First-principles data

When MgAgSr2 in Amm2, No. 38 is calculated with hybrid DFT (HSE06) (remark: doubtful: it relaxed to a cell whose proportions differ from the given one's by over 8%), the density of states within about 0.2 eV of the Fermi level is 0.665 states/eV per atom and the mean Fermi velocity is 4.977 10⁵ m/s.
When Cu3AuPt2 in P4/mmm, No. 123 is calculated with WC (remark: doubtful: the average over energy may be far from the value at the Fermi level itself, and can even change the other way), the density of states within about 0.2 eV of the Fermi level is 0.419 states/eV per atom.
When Zn3Ba2 in Immm, No. 71 (at the lattice parameters of Ca2Zn3) is calculated with r2SCAN+D4, the density of states within about 0.2 eV of the Fermi level is 0.480 states/eV per atom.
When Ge5Sn in Imm2, No. 44 is calculated with N12, the density of states within about 0.2 eV of the Fermi level is 0.030 states/eV per atom.
When TaNb2 in C2/m, No. 12 (under uniaxial strain of +0.5% in the [100] direction) is calculated with DFT (r2SCAN), the density of states within about 0.2 eV of the Fermi level is 1.394 states/eV per atom and the mean Fermi velocity is 4.794 10⁵ m/s.
We ran rVV10 on Ga2CrS4 in P-3m1, No. 164 and found that its density of states within about 0.2 eV of the Fermi level is 0.572 states/eV per atom, its spin polarisation near the Fermi level is 48.99 % and its largest spin moment on one atom is 3.128 μB.
We ran DFT (LDA) on MnSn in P6/mmm and found that its density of states within about 0.2 eV of the Fermi level is 0.805 states/eV per atom, its spin polarisation near the Fermi level is 4.39 % and its largest spin moment on one atom is 2.027 μB.
We ran DFT (r2SCAN) on Pd7Ir in Fm-3m and found that its density of states within about 0.2 eV of the Fermi level is 1.608 states/eV per atom.
We ran TM on BiPdBaO6 in P312, No. 149 and found that its density of states within about 0.2 eV of the Fermi level is 0.979 states/eV per atom.
When ScY3O in Pm-3m, No. 221 is calculated with LDA (VWN), the density of states within about 0.2 eV of the Fermi level is 1.238 states/eV per atom.
We ran r2SCAN+SOC on Lu2PdAg in P4/mmm (on the lattice of Sc2PdAg) and found that its density of states within about 0.2 eV of the Fermi level is 0.597 states/eV per atom and its mean Fermi velocity is 6.097 10⁵ m/s.
When CuZr4Hf in P4/mmm, No. 123 (at the lattice parameters of HfZr4Ag) is calculated with LAK, the density of states within about 0.2 eV of the Fermi level is 1.026 states/eV per atom.
When Zr2Ge in I4/mcm, No. 140 is calculated with optB86b-vdW, the density of states within about 0.2 eV of the Fermi level is 0.505 states/eV per atom.
We ran DFT (LDA) on Ni2LaPN in Cmcm, No. 63 and found that its density of states within about 0.2 eV of the Fermi level is 0.650 states/eV per atom.
When LaNb2Ru3 in P4/mmm is calculated with DFT (PBEsol), the density of states within about 0.2 eV of the Fermi level is 0.690 states/eV per atom, the shear modulus (Hill average) is 64.39 GPa, the Young's modulus (Hill average) is 171.3 GPa, the elastic constant C11 is 297.1 GPa, the elastic constant C12 is 102.7 GPa and the elastic constant C13 is 102.7 GPa.
We ran hybrid DFT (HSE06) on ZrHfCN in I4_1md, No. 109 and found that its density of states within about 0.2 eV of the Fermi level is 0.179 states/eV per atom.
When Ag3Ti in P6_3/mmc, No. 194 (+1% (0001) biaxial strain) is calculated with DFT (r2SCAN), the density of states within about 0.2 eV of the Fermi level is 0.717 states/eV per atom, the spin polarisation near the Fermi level is 35.96 % and the largest spin moment on one atom is 1.251 μB.
We ran hybrid DFT (HSE06) on Mo2Hf3TiC3 in P3m1, No. 156 (at the lattice parameters of TiNb3Mo2C3) and found that its density of states within about 0.2 eV of the Fermi level is 0.538 states/eV per atom.
When YSc2InN in P4/mmm (+0.75% uniaxial strain along [110]) is calculated with MS-B86bl, the density of states within about 0.2 eV of the Fermi level is 0.485 states/eV per atom, the energy relative to the unstrained cell is 0.481 meV/atom and the uniaxial stress, positive in tension is 1.528 GPa.
We ran DFT (PBEsol) on CuO in P42/mmc (on the lattice of PdO) and found that its density of states within about 0.2 eV of the Fermi level is 0.589 states/eV per atom and its mean Fermi velocity is 2.808 10⁵ m/s.
When Zn2CuTa in P4/mmm, No. 123 is calculated with r2SCAN-L, the density of states within about 0.2 eV of the Fermi level is 0.379 states/eV per atom and the mean Fermi velocity is 6.551 10⁵ m/s.
We ran TM on Rh2MnSb in Fm-3m, No. 225 (at the lattice parameters of MnCo2Sb) and found that its density of states within about 0.2 eV of the Fermi level is 0.858 states/eV per atom, its mean Fermi velocity is 3.169 10⁵ m/s, its spin polarisation near the Fermi level is -45.39 % and its largest spin moment on one atom is 3.625 μB.
We ran hybrid DFT (HSE06) on LaPt4Al3 in R-3m (+1.5% biaxial strain in the (11-20) plane) and found that its density of states within about 0.2 eV of the Fermi level is 0.232 states/eV per atom, its energy relative to the unstrained cell is 4.988 meV/atom and its mean in-plane stress, positive in tension is 2.931 GPa.
When Al2Hg2MgBa in P-3m1, No. 164 (at the lattice parameters of BaMgAu2Al2) is calculated with HISS+SOC, the density of states within about 0.2 eV of the Fermi level is 0.321 states/eV per atom.
We ran HISS+SOC on HfNiCuIn in F-43m and found that its density of states within about 0.2 eV of the Fermi level is 0.271 states/eV per atom, its mean Fermi velocity is 6.243 10⁵ m/s, its shear modulus (Hill average) is 67.57 GPa, its Young's modulus (Hill average) is 176.1 GPa, its elastic constant C11 is 203.5 GPa and its elastic constant C12 is 121.5 GPa.
When Au2Nb in P6/mmm, No. 191 (8 GPa) is calculated with MS-PBEl, the density of states within about 0.2 eV of the Fermi level is 0.289 states/eV per atom and the mean Fermi velocity is 6.942 10⁵ m/s.
When RuB2 in Pmmn (+1.5% shear strain between [001] and [100]) is calculated with hybrid DFT (HSE06), the density of states within about 0.2 eV of the Fermi level is 0.119 states/eV per atom, the energy relative to the unstrained cell is 0.743 meV/atom and the shear stress is 1.784 GPa.
We ran WC on SnAgBa in P-6m2, No. 187 (remark: doubtful) and found that its density of states within about 0.2 eV of the Fermi level is 0.381 states/eV per atom.
We ran hybrid DFT (HSE06) on ZnHf in P4/nmm, No. 129 and found that its density of states within about 0.2 eV of the Fermi level is 0.505 states/eV per atom and its mean Fermi velocity is 4.642 10⁵ m/s.
We ran DFT (PBEsol) on Au4NiMg2 in I4/mmm, No. 139 and found that its density of states within about 0.2 eV of the Fermi level is 0.292 states/eV per atom, its shear modulus (Hill average) is 49.35 GPa, its Young's modulus (Hill average) is 130.0 GPa, its elastic constant C11 is 222.4 GPa, its elastic constant C12 is 72.27 GPa and its elastic constant C13 is 88.69 GPa.
We ran vdW-DF-C09 on NbIrGa in P-62m and found that its density of states within about 0.2 eV of the Fermi level is 0.383 states/eV per atom.
We ran hybrid DFT (HSE06) on gallium(III) phosphide (GaP) in P-6m2, No. 187 and found that its density of states within about 0.2 eV of the Fermi level is 0.298 states/eV per atom and its mean Fermi velocity is 13.10 10⁵ m/s.